First-principles data

- Li3OCl [Pm-3m], F-on-O substitution, 1 in 8: r2SCAN+rVV10 (remark: doubtful: it includes the strain energy of another functional's geometry) substitution energy 2.4 eV
- RuLaSi [P4/nmm], Ge-on-Si substitution, 1 in 8: GGA-PBE substitution energy 0.3 eV
- Ga3PAsSb [P3m1], Cd-on-Ga substitution (next to 1 As and 3 P), 1 in 12: GGA-PBE substitution energy 0.5 eV
- Sn2TiS6 [C2/m], Bi-on-Sn substitution, 1 in 6: GGA-PBEsol (remark: doubtful: it includes the strain energy of another functional's geometry) substitution energy 1.1 eV
- TiThB4 [Cmmm], Lu-on-Th substitution, 1 in 4: GGA-PBEsol substitution energy 0.2 eV
- ordered MgS0.5Se0.5 [P-4m2], I-on-Se substitution, 1 in 8: PET-OMat-S (machine-learned potential) substitution energy 1.5 eV
- NbMoN2 [P-6m2], W substituting for Nb, 1 in 8: r²SCAN substitution energy 1.9 eV
- WTeO6 [R-3], Nb-on-W substitution, under +1% of biaxial strain in the (0001) plane (on the ordered crystal's own axes), 1 in 4: PET-OMAD-S (machine-learned potential) substitution energy -0.3 eV
- ordered Sn0.2Si0.8C [R3m], As-on-C substitution (site 3 of 5), 1 in 20: PET-MAD-S 1.6 (machine-learned potential) substitution energy 1.7 eV
- AlCuPt2 [P4/mmm], Ge-on-Al substitution, 1 in 8: r²SCAN substitution energy 1.8 eV
- InGa2AlSb4 [Pmm2], Ge substituting for Sb (next to 2 Ga and 2 In), 1 in 16: optB88-vdW (remark: doubtful: it includes the strain energy of another functional's geometry) substitution energy 0.5 eV
- WNb4CN4 [P3m1], S-on-C substitution, 1 in 4: PET-MAD-S 1.6 (machine-learned potential) substitution energy 0.3 eV
- Nb2AsP [Imm2], Te substituting for P, 1 in 9: GGA-PBE substitution energy 2.1 eV
- BiAg2O3 [Pc], Pd-on-Ag substitution (site 1 of 4), 1 in 8: r2SCAN+D3(BJ) substitution energy -0.3 eV
- Ag2S [Cmcm], I-on-S substitution, 1 in 8: GGA-PBE substitution energy 1.0 eV
- ordered In0.6Al0.4As [R3m], Pb-on-In substitution (site 2 of 3), 1 in 12: LDA (remark: doubtful: it includes the strain energy of another functional's geometry) substitution energy 1.3 eV